1. orthorhombic Ca₄Si₃O₉(OH)₂ (Ama2): r²SCAN electron effective mass mn* (density of states) 0.51 m_0, electron effective density of states (Nc) at 300 K 9.2e+18 cm⁻³, spacing of the two lowest CBs 0.28 eV, effective mass of a hole (m*h) 45 m_0, mdh* 18 m_0, Nv at 300 K 2e+21 cm⁻³